Computed values

Crystal  Space group  Case  Theory  Remark  Result
IrPtSn4  P4/mmm  -1.6% biaxial strain in the (001) plane  SG4  without LO-TO splitting  ω_max(Γ) 188 cm-1
AgScSe2  R3m, #160  -  HISS  -  calculated lowest direct bandgap 2.934 eV
Ti3TaIn2  P4/mmm  at 7.5 GPa  DFT-LDA  -  average DOS within approximately ±0.2 eV of the Fermi level 0.688 states/eV per atom
YMgNO  P4/mmm, #123  -  MACE-MPA-0 (machine-learned potential)  -  c44 115.8 GPa; ν (Hill average) 0.205; longitudinal sound velocity vl (polycrystalline) 8.119 km/s; transverse elastic wave velocity in the polycrystal 4.948 km/s; Debye temperature (elastic) 696.8 K